Computed values

## SnSi2Ge3 [Imm2], (010) surface, 6.1 Å film, hydrogen-capped
PBEsol results
nucleus-to-nucleus film thickness excluding hydrogen atoms: 4.219 Å
shortest distance between non-H atoms: 2.376 Å

## LiFeN (11-20) surface [P63mc], 7.3 Å thick film
PET-OMat-S (machine-learned potential) results
surface energy: 1.32 J/m^2

## BaSr2Zr2SnO9 [Cmmm]
rigid-ion Morse (force field) results
isotropic shear modulus μ (Hill approximation): 97.62 GPa
E_VRH: 246.1 GPa
highest zone-center phonon frequency of the computed cell: 910.7 cm-1
isotropic Poisson ratio (VRH): 0.260
longitudinal sound velocity vl (polycrystalline): 7.151 km s⁻¹
S-wave velocity of the polycrystalline material: 4.071 km s⁻¹

## cadmium chloride (CdCl2) [R-3m]
PBE+D3(BJ) results
electron effective mass m*: 0.37 m_e

## InGaTe2 [R-3m]
PBEsol results
DOS near EF (about ±0.2 eV): 0.424 states/eV per atom
average electron speed at the Fermi level: 9.277 10⁵ m/s

## Pd4Ag5Sn3 [P3m1]
MACE-MPA-0 (machine-learned potential) results
volume: 18.0 Å^3/atom

## CuAu-ordered In0.5Ga0.5P [P-4m2]
PBE results
calculated maximum gap around the Fermi energy: 0.755 eV
calculated E_gap (HOMO-LUMO): 0.755 eV
lab value: In0.5Ga0.5P (alloy, F-43m): band gap = 1.98 eV

## Hf4Co7Ge6 [Im-3m], neutral Co monovacancy (4-fold site), 34-atom supercell, referenced to the pure elements
r2SCAN results
E_f: 1.51 eV